Crystal, System, Functional, Remark, Energy gained by relaxing the in-plane lattice [meV per cation]
vacuum-separated ZrO2 (111) slab containing 5 cation planes and constructed from the non-centrosymmetric orthorhombic structure (space group Pca2_1), "c as the polar axis, lateral cell dimensions optimized, areas of the unrelaxed slab, no adsorbates", r²SCAN+rVV10, not checked against measurements; includes the effect of the field from its faces' net charge, 9.4